harmonic transition-state theory on r²SCAN+rVV10//rev-vdW-DF2 gives the reaction AlI3* + NiCl2* → AlClI3* + NiCl* on Al-terminated NiAl(100) (remark: the same calculation in rev-vdW-DF2 missed its lab check on barriers; an adsorbate has partly split; close to its periodic image, so may depend on the cell's size; further bonds break past the saddle) a log10 kb (s⁻¹ per site, unit coverages) at 300 °C of 6.5.

harmonic transition-state theory on optB88-vdW//rev-vdW-DF2 gives the reaction Al(CH3)3* → Al(CH3)2* + CH3* on Al/Ir-terminated IrAl(110) precovered with 7.8 Cl per nm² (1.02 nm² cell) (remark: the same calculation in rev-vdW-DF2 missed its lab check on clean surfaces' barriers; the layer rearranges into a higher form than its reference, and a lower one may exist; only an estimate, as no saddle converged) a log10 kb (s⁻¹ per site, unit coverages) at 300 °C of 10.2.

harmonic transition-state theory on RPBE//rev-vdW-DF2 predicts that TiI2(ads) → TiI(ads) + I(ads) on Ti5Si3(0001) with mixed Si/Ti termination (remark: the program warned about an electronic state) has a log10 kb (s⁻¹ per site, unit coverages) at 300 °C of 8.1.

harmonic transition-state theory on r²SCAN+rVV10//rev-vdW-DF2 gives the reaction CN* → C* + N* on Al/Cu-terminated θ-CuAl2(101) (remark: the same calculation in rev-vdW-DF2 missed its lab check on barriers; the surface itself rearranges; the saddle has no imaginary mode on a rigid slab) a log10 kb (s⁻¹ per site, unit coverages) at 300 °C of -6.0.

harmonic transition-state theory on optB88-vdW//rev-vdW-DF2 predicts that the elementary step CH2CH(CH2)NC(CH2)NC(CH2)CH2* → CH2C(CH2)NC(CH2)N* + CH2CHCH2* over (Ni,Si)-terminated NiSi(010) indexed with b < a < c (remark: the same calculation in rev-vdW-DF2 missed its lab check on barriers; the surface itself rearranges) has a log10 kb (s⁻¹ per site, unit coverages) at 300 °C of 6.1.

harmonic transition-state theory on rev-vdW-DF2 gives the reaction Ir(CH2CHCH2)(CO)3* → Ir(CH2CHCH)(CO)3* + H* on Ir(111) (remark: this method missed its lab check on barriers; the barrier may be far too high, as the path may not begin at the reactant's lowest pose; it probably has a faster way to split) a log10 kb (s⁻¹ per site, unit coverages) at 300 °C of 7.4 and a log10 of the reactive sticking coefficient at 300 °C of 0.0.

harmonic transition-state theory on RPBE//rev-vdW-DF2 predicts that the reaction HI* → H* + I* on Ru(0001) precovered with 2.5 acac per nm² (1.59 nm² cell, acac: acetylacetonate) (remark: the layer rearranges into a higher form than its reference, and a lower one may exist; a lower path, on which other bonds change too, may exist; the saddle is mainly another motion than the bond's breaking) has a log10 kb (s⁻¹ per site, unit coverages) at 300 °C of -12.8.

harmonic transition-state theory on optB88-vdW//rev-vdW-DF2 gives the reaction CHN(C)CHCHN* → CHCHN* + CHNC* on Co/Si-terminated CoSi2(110) (remark: the same calculation in rev-vdW-DF2 missed its lab check on barriers; the barrier may be far too high, as the path may not begin at the reactant's lowest pose) a log10 kb (s⁻¹ per site, unit coverages) at 300 °C of 3.0.

harmonic transition-state theory on r²SCAN+rVV10//rev-vdW-DF2 predicts that the reaction Rh(EtCp)(chd)* + O* → Rh(cyclo[CH2CHCHCHCHCH])(EtCp)* + OH* on Rh(100) (chd: 1,3-cyclohexadiene) (remark: the same calculation in rev-vdW-DF2 missed its lab check on barriers; an adsorbate's ring lies on the surface, and has nearly left its metal) has a log10 kb (s⁻¹ per site, unit coverages) at 300 °C of -34.3.

harmonic transition-state theory on optB88-vdW//rev-vdW-DF2 gives the formation of N(CH3)2* and SiH3* from SiH3N(CH3)2* on the Si-terminated (10-12) face of NbSi2 precoated with silicon at 13.7 at./nm² (A = 1.53 nm²) (remark: the same calculation in rev-vdW-DF2 missed its lab check on clean surfaces' barriers; the surface itself rearranges; the layer rearranges into a higher form than its reference, and a lower one may exist; the layer has a lower arrangement that the search missed) a log10 kb (s⁻¹ per site, unit coverages) at 300 °C of 0.4.

harmonic transition-state theory on r²SCAN+rVV10//rev-vdW-DF2 gives iodine transfer from cyclo[C(CH3)(SiI2)CHCHCHCH]* to the Sc/Si-terminated ScSi(010) surface (forming cyclo[C(CH3)(SiI)CHCHCHCH]* + I*, axes c < a < b) (remark: the same calculation in rev-vdW-DF2 missed its lab check on barriers; further bonds break past the saddle) a log10 kb (s⁻¹ per site, unit coverages) at 300 °C of 3.8.

harmonic transition-state theory on optB88-vdW//rev-vdW-DF2 gives the loss of one H atom from adsorbed SiH4 to the Mo(321) surface, leaving SiH3* and H*, at a fluorine precoverage of 10.8 atoms per nm² (A = 1.11 nm²) (remark: the same calculation in rev-vdW-DF2 missed its lab check on clean surfaces' barriers; the layer rearranges into a higher form than its reference, and a lower one may exist; the saddle has no imaginary mode on a rigid slab) a log10 kb (s⁻¹ per site, unit coverages) at 300 °C of 8.6.

harmonic transition-state theory on r²SCAN+rVV10//rev-vdW-DF2 gives the reaction SiH3Cl* → SiH3* + Cl* on Si-terminated Mo3Si(110) precovered with 3.7 N(CH3)2 per nm² (1.35 nm² cell) (remark: the same calculation in rev-vdW-DF2 missed its lab check on clean surfaces' barriers; the layer rearranges into a higher form than its reference, and a lower one may exist; the search may have missed a lower arrangement of the layer) a log10 kb (s⁻¹ per site, unit coverages) at 300 °C of 11.7 and a log10 of the reactive sticking coefficient at 300 °C, neglecting site blocking by the layer of 0.0.

harmonic transition-state theory on rev-vdW-DF2 gives the dissociation of adsorbed SiH2Cl2 into adsorbed SiH2Cl and Cl on CH2CHCH2-precovered Co/Si-terminated CoSi(100) (3.4 CH2CHCH2/nm²) (A = 1.17 nm²) (remark: this method missed its lab check on clean surfaces' barriers; the layer rearranges into a higher form than its reference, and a lower one may exist; the saddle has no imaginary mode on a rigid slab) a log10 kb (s⁻¹ per site, unit coverages) at 300 °C of 4.5.

harmonic transition-state theory on optB88-vdW//rev-vdW-DF2 predicts that the reaction SiH2I2* → SiHI2* + H* on Si-terminated TaSi2(10-12) precovered with 3.9 N(CH3)2 per nm² (1.53 nm² cell) (remark: the same calculation in rev-vdW-DF2 missed its lab check on clean surfaces' barriers; the surface itself rearranges; the layer rearranges into a higher form than its reference, and a lower one may exist; the barrier may be far too high, as the top wasn't joined to the reactant; no saddle, as the path falls straight to the products) has a log10 kb (s⁻¹ per site, unit coverages) at 300 °C of 5.9.

harmonic transition-state theory on rev-vdW-DF2 gives SiBr3N(CH3)2* → SiBr2N(CH3)2* + Br* on the Mo/Si-terminated (110) surface of tetragonal MoSi2 (remark: this method missed its lab check on barriers; further bonds break past the saddle) a log10 kb (s⁻¹ per site, unit coverages) at 300 °C of 5.5 and a log10 of the reactive sticking coefficient at 300 °C of 0.0.

harmonic transition-state theory on rev-vdW-DF2 predicts that the reaction Al(CH3)2Cl* + RuCl2(CO)3* → Al(CH3)2Cl2* + RuCl(CO)3* on the Al/Ru-terminated RuAl(110) surface (remark: this method missed its lab check on barriers; a bond is so stretched that an adsorbate may be little more than its pieces; only an estimate, as no saddle converged; further bonds break past the saddle) has a log10 kb (s⁻¹ per site, unit coverages) at 300 °C of 9.5.

harmonic transition-state theory on rev-vdW-DF2 gives the reaction Ta(NH2)Cp(CO)2* → TaCp(CO)2* + NH2* on N-terminated ε-TaN(10-11) (remark: this method missed its lab check on barriers; a pose with a barely broken bond is lower; further bonds break past the saddle) a log10 kb (s⁻¹ per site, unit coverages) at 300 °C of 2.5.

harmonic transition-state theory on r²SCAN+rVV10//rev-vdW-DF2 predicts that the reaction H2* + Cl* → HCl* + H* on Ni-terminated δ-Ni2Si(100) (axes b < a < c) precovered with 5.7 Cl per nm² (A = 1.05 nm²) (remark: the same calculation in rev-vdW-DF2 missed its lab check on clean surfaces' barriers; an adsorbed state may be short-lived) has a log10 kb (s⁻¹ per site, unit coverages) at 300 °C of 7.9.